Simulation summary

formula	symmetry	case	method	remark	result
Pca2₁ Hf0.5Zr0.5O2 with 6.25% Ti on the cation sites	-	(001) film biaxially strained by +1%, one Hf15Zr15Ti2O64 SQS, P reversal in 32 f.u., lowest path found, path unconstrained	r²SCAN+rVV10	-	volume per cation site (at the transition state) 34.08 Å³; computed band gap (at the transition state) 3.4 eV
Sc-site Ag at the [001] symmetric tilt Σ5 (210) boundary in the L1₂ intermetallic Al3Sc	-	one segregated atom for every 1.12 nm² of boundary	PBEsol	not checked against measurements	Rice-Wang change in the work of separation per solute atom (negative if embrittling) (solute left where the cleavage finds it) 0.04 eV
reaction MoCp(CO)2(NO)(g) + 2 HCHO(g) → Mo(s) + CO2(g) + 2 C2H2(g) + HCN(g) + 3 CO(g) + 2 H2(g)	-	-	CCSD(T) with measured sublimation enthalpies	-	reaction enthalpy at 298 K 3.07 eV
decomposition of adsorbed SiBr2CH3 to adsorbed SiBrCH3 and adsorbed Br on silicon-terminated HfSi(210) (indexed with b < c < a)	-	-	r²SCAN+rVV10//rev-vdW-DF2	not checked against measurements	reaction energy (each species adsorbed separately) -0.23 eV
zinc-blende GaAs	-	complex of oxygen incorporated on the arsenic sublattice and a gallium vacancy (O_As–V_Ga), charge 0, spin 1, about Cs symmetry, nucleus: As with 4 Ga at 2.45 to 2.48 Å, 4.13 Å from the atom with the most spin, mean of 2 alike	r²SCAN on HSE06 geometries	the isotropic part lacks core polarization; in a test radical the isotropic part was over 25% off the all-electron value	isotropic ⁷⁵As hyperfine coupling a 14.9 MHz; axial ⁷⁵As hyperfine coupling b (A∥ = a + 2b) 7.60 MHz
an O vacancy near the interface of orthorhombic Hf0.5Zr0.5O2(100) on amorphous SiO2	-	5.0 Å into the amorphous SiO2 from interface 1, total charge +1, reaction: Si-H-Si → Si-Si + H on a nearby anion	r²SCAN + harmonic transition-state theory	one path at one site in one model; only H's modes are counted; no tunnelling; not checked against measurements	kinetic isotope effect on the forward rate, hydrogen over deuterium (at 125 °C) 1.9; kinetic isotope effect on the forward rate, hydrogen over deuterium (at 400 °C) 1.6
hexagonal La2O3	No. 164	interstitial platinum (Pt_i), at the chemical-potential limit giving the lowest formation energy, Δμ(Pt) = 0 eV (elemental reference)	r²SCAN with HSE06 band edges	a lower state may be missing; an unsure finite-size correction; not checked against measurements	formation energy with Fermi level at valence band top (charge +4) -4.12 eV
amorphous SiO2 surface at a coverage of 4.1 OH per nm²	-	C atom (in a molecule with no bond to the surface; bonded to 3 H and Si; one of 3 alike) of intact adsorbed SiMe3Cl, surface coverage 0.69 nm⁻²	r²SCAN ΔSCF on r²SCAN+rVV10 geometries	its lab check passed, but had no case like this; one small patch, and a learned potential made the glass; the surface is metastable, as it has a lower form	core-level C 1s binding energy (from the vacuum level of the adsorbate-free surface, calibrated to one measured line) 289.49 eV
a bilayer of WSSe (S-W-Se from the bottom) on MoSe2 midway between AbA BaB and AbA CbC stacking	-	sites lettered from the bottom, anions in capitals, strained to a common lattice	rev-vdW-DF2	not checked against measurements	electrostatic potential step (vacuum above minus below) 659.2 mV
the gas-phase ion-pair formation e⁻ + Ag(dmae) → Ag⁻ + dmae⁺ (rearranged) + e⁻	-	dmae: 2-dimethylaminoethoxo	r²SCAN-D4//ωB97X-D3(BJ)	not checked against measurements	thermochemical threshold energy at 0 K 5.91 eV
CoAl	No. 221	bound C–vacancy pair, with the vacancy on the Co site,, C coordinated by 1 Co and 4 Al, vacancy formation energy included, C from CH4 releasing H2, removed Co referenced to elemental Co	RPBE on rescaled r²SCAN geometries	not checked against measurements; run without spin, though r2SCAN would give the crystal moments	solution energy (without zero-point energy) 5.43 eV; solution energy (with zero-point energy from r2SCAN) 4.87 eV
Σ5 (740)/(810)[001] asymmetric tilt grain boundary in fcc Cu	-	-	r2SCAN	-	shortest Cu-Cu distance 2.30 Å
amorphous Ga-Zn oxide (Ga:Zn = 1:2)	-	O atom (bonded to 2 Ga and 1 Zn; 3.54 Å from the defect) at interstitial H (charge +1; as a hydroxyl; nearest metals Ga at 2.4 Å, Zn at 2.4 Å, Zn at 2.4 Å, Zn at 2.7 Å and Zn at 2.9 Å)	r2SCAN	not checked against measurements; a learned potential made the glass; includes a lasting rearrangement of the glass; without the cell's charged background, about 0.2 eV higher per unit of positive charge; with the core hole its sign may differ	initial-state O 1s binding-energy shift (relative to its element's mean in the defect-free film) 0.24 eV; initial-state O 1s binding-energy shift (relative to the same atom without the defect) -0.04 eV
Ru(0001), with a quarter layer of O in hcp hollows (2×2), after adsorbing 15.9 F per nm²	-	reaction HF(g) → F(surface) + 1/2 H2(g), 1.01 nm² cell	RPBE//r²SCAN+rVV10	r2SCAN+rVV10 missed its lab check; a rebuilt layer, which a real surface needn't reach	mean reaction energy (from zero up to this coverage) 0.61 eV
the gas-phase dissociative electron attachment e⁻ + MoCl3(NEt2) → MoCl2(NEt2)⁻ + Cl	-	-	PBE0-D3(BJ)//ωB97X-D3(BJ)	not checked against measurements	thermochemical threshold energy at 0 K 2.22 eV
an O vacancy in a stack of monoclinic HfO2(001) between TaN(001) electrodes	-	1.9 Å from the electrode's outer plane at interface 2, at a site bonded to 2 Hf + 1 Ta, 7.5×10¹³ per cm²	PBEsol	one site in one model; includes another atom's leaving its site	number of Bader electrons that the electrode gains from the defect 0.88
B(SH)⁺ + SH⁻ channel in the electron-impact ion-pair dissociation of gas-phase B(SH)2	-	-	PBE0-D3(BJ)//ωB97X-D3(BJ)	not checked against measurements	thermochemical threshold energy at 0 K 10.49 eV
clean GaN(0001)-(2×2) with Ga adatoms	-	reaction Al(CH3)3(g) → Al(CH3)2* + CH3* (dissociative adsorption; Al(CH3)2 goes to the Ga rest atom and CH3 to the Ga adatom) at an adatom and the nearest rest atom (bare Ga and bare Ga), lateral cell area of 1.05 nm²	r²SCAN+rVV10	-	length of the new Al-Ga bond in the product 3.00 Å; length of the new C-Ga bond in the product 1.97 Å
amorphous InGaZnO4 of low density (5.53 g/cm³)	-	O atom (neighbours Zn at 1.88 Å (which has 2 O), Zn at 1.89 Å (4 O), In at 2.14 Å (5 O); 3.3 Å from the defect) at an O vacancy (charge 0; the missing O was bonded to 2 In, 1 Ga and 1 Zn; nearest metals Zn at 1.5 Å, Ga at 1.6 Å, In at 2.3 Å, In at 2.6 Å and Zn at 3.8 Å)	r2SCAN	such values missed their lab check; a learned potential made the glass	quadrupole coupling C_Q of ¹⁷O 5.03 MHz; field-gradient asymmetry η 0.28
hydroxylated monoclinic ZrO2(-111), with 4.5 bridging OH per nm²	-	reaction O-H* + HfCp2Me2 → O-Hf(C5H5)Me2* + CpH (HfCp2Me2 = bis(cyclopentadienyl)dimethylhafnium), 1.33 nm² cell, gas at 10 Pa	transition-state theory on ωB97M-V//r²SCAN+rVV10	r2SCAN+rVV10 missed its lab check on sticking probabilities; a lower path may exist; includes a rearrangement of the surface; with estimated vibrations	log10 of the rate constant of the reaction from the adsorbed state in s⁻¹ (250 °C) 3.5
clean Si0.5Ge0.5(001)-2×1	-	band of the symmetric Si-H stretch of SiH3 bonded to Si (one mode per cell) at the reacting site after the step SiH4(g) → SiH3* + H* (at the two atoms of one dimer (bare Si and bare Si)), 2.5 nm² cell	r²SCAN+rVV10	not checked against measurements; this method's intensities are noisy on Si and Ge, and weak ones by twofold or more; the product may have lower forms	infrared intensity (per cell, field normal to the surface) 9.3 km/mol
w-AlN	-	complex of beryllium incorporated on the aluminum sublattice and an aluminum vacancy (Be_Al–V_Al), N↑ − N↓ equivalent to 1 μB at q = +1 and 0 μB at q = 0, higher-lying local minimum at q = 0	HISS	the same atoms are lower as another defect	mass-weighted displacement ΔQ between the charge states (+1/0) 1.27 amu^½ Å; largest displacement of an atom between the charge states (+1/0) 0.13 Å
IrAl(110) slab with Al/Ir termination and a CH3 adsorbate layer	-	lateral cell area: 1.02 nm²	rev-vdW-DF2	-	work function (1.0 per nm²) 5.11 eV; mean Bader charge per adsorbate (1.0 per nm²) -0.19 e; work function (3.9 per nm²) 4.92 eV; mean Bader charge per adsorbate (3.9 per nm²) -0.19 e; work function (5.9 per nm²) 4.75 eV; mean Bader charge per adsorbate (5.9 per nm²) -0.21 e
aqueous [Ru(C6H8N3O2)(H2O)3]²⁺	-	octahedral, doublet, ligand bound by 1 amine N, 1 carboxyl O and 1 ring N, protonated at ring N; ligand, in any protonation state: L-histidinate	ωB97M-V/SMD//B3LYP-D4 with no outer waters	-	HOMO energy -9.366 eV; LUMO energy (may be a diffuse state) -1.360 eV; continuum solvation energy -928.3 kJ/mol; dipole moment (about the center of mass) 19.71 D
Al(2,4-pentanedionato)(CH3)2 adsorbed on the (0001) face of Co	-	acac: acetylacetonate	rev-vdW-DF2	this method missed its lab check on binding energies	harmonic free energy of adsorption at 10 Pa (200 °C) 0.26 eV; harmonic free energy of adsorption at 10 Pa (300 °C) 0.59 eV; harmonic free energy of adsorption at 10 Pa (400 °C) 0.92 eV
second intermediate in the aqueous cleavage of the Si-H bond of SiHF2-H by OH⁻	-	3 further explicit waters, etchant at 1 mol/L, associative path; at this point: with the bond broken and a new group on the center	B3LYP-D4/C-PCM	-	Si-H distance (bond to the leaving group) 3.776 Å; Si-O distance (new bond) 1.596 Å; angle between the new bond and the bond to the leaving group 75 degrees
reaction [ReO3F(H2O)2] (distorted octahedral, S = 0) → [ReO3F(H2O)] (trigonal bipyramidal, S = 0) in water	-	any H2O consumed or released counted as liquid water	LC-ωPBE-D3(BJ)/SMD//B3LYP-D4 with no outer waters	not checked against measurements	standard Gibbs energy change at 25 °C 6.1 kJ/mol
α-GeTe	No. 160	barium incorporated on the germanium sublattice (Ba_Ge), using elemental reference phases for the atomic chemical potentials	r²SCAN+rVV10 with HSE06 band edges	not checked against measurements	formation energy with Fermi level in mid gap -2.84 eV; most stable charge with Fermi level in mid gap 0.00 e
SiI3OCH(CH2N(CH3)2)(CH3) on Si-terminated NiSi2(111)	-	-	optB88-vdW//rev-vdW-DF2	the same calculation in rev-vdW-DF2 missed its lab check	adsorption energy (negative if bound) -1.53 eV; formation energy (against CH4(g), NH3(g), H2O(g), SiH4(g), HI(g) and H2(g)) -0.08 eV
Si(100)-(2×1), with one OH and one H on each dimer, and every OH on the same side of the row	-	C atom (in C9H24HfN3; bonded to 2 H, N and C; one of 3 alike) of the adsorbed product of the step O-H* + Hf(NEtMe)4 → O-Hf(NEtMe)3* + HNEtMe, coverage 0.85 per nm²	HSE06 ΔSCF on r²SCAN+rVV10 geometries	not checked against measurements; the product may have lower forms	core-level C 1s binding-energy shift (relative to C bonded to 2 H, N and C in gaseous Hf(NEtMe)4) -0.75 eV
W(110) at a terrace loading of 5.3 Cl/nm²	-	etch step *WOCl3 + *Cl → WOCl4(g) (the W is an adatom, and takes Cl from the terrace), A = 1.13 nm² per surface cell	RPBE//r²SCAN+rVV10	not checked against measurements	activation barrier 0.57 eV; reverse barrier (from an intermediate) 0.04 eV; overall barrier (largest rise from any state to a later one, desorption included) 2.40 eV
amorphous indium-gallium oxide (1:5 In:Ga)	-	O atom (bonded to 3 Ga at 1.87 to 1.97 Å), pristine, quenched model 1	HSE06 on r²SCAN geometries	such values missed their lab check; a learned potential made the glass	quadrupole coupling C_Q of ¹⁷O 5.75 MHz